DFT results

BaCd₂O₃ (barium cadmium oxide) (Immm), (103) surface plane by r²SCAN → surface energy 0.8 J/m2
W₅N₆ (tungsten nitride) (P6₃/mcm), (11-20) surface plane by r²SCAN → surface energy 2.8 J/m2
hcp dysprosium(20-21) (P6₃/mmc) by r²SCAN → surface energy 1.1 J/m2
Zn₃ScGaO₆ (zinc scandium gallium oxide) (R3m), (11-20) surface plane by r²SCAN → surface energy 1.2 J/m2
Nb2SbO6F (Imma), (010) surface by r²SCAN (remark: perhaps lowered by a distortion) → surface energy 0.2 J/m2
intermetallic Mn₂Co₃Al(131) (Cmmm) by r²SCAN → surface energy 2.4 J/m2
intermetallic Ba₆Ag₂Zn(010) (Fmmm) by r²SCAN → surface energy 0.3 J/m2
Ag₂BeSiS₄(101) (I-4) by r²SCAN+rVV10 → surface energy 0.6 J/m2
HgIn₆Te₄ (mercury indium telluride) (P-1), (100) surface plane by r²SCAN+rVV10 (remark: perhaps lowered by a distortion) → surface energy 0.3 J/m2
barium hexaselenodiphosphate(IV) (Ba₂P₂Se₆) (P2₁/c), (010) surface plane by r²SCAN → surface energy 0.3 J/m2
URuSi (uranium ruthenium silicide) (Pnma), (010) surface plane by r²SCAN → surface energy 1.6 J/m2
intermetallic Ta₂Ni₃Ga(10-12) (P6₃/mmc) by r²SCAN → surface energy 2.6 J/m2
TaWB (tantalum tungsten boride) (Cmcm), (130) surface plane by r²SCAN → surface energy 4.0 J/m2
CaLuHg6 (P-6m2), (30-31) surface by r²SCAN → surface energy 0.6 J/m2
CaBe₂As₂ (calcium beryllium arsenide) (P-3m1), (10-11) surface plane by r²SCAN → surface energy 0.5 J/m2
Mn₂FeGe (manganese iron germanide) (F-43m), (110) surface plane by r²SCAN → surface energy 1.5 J/m2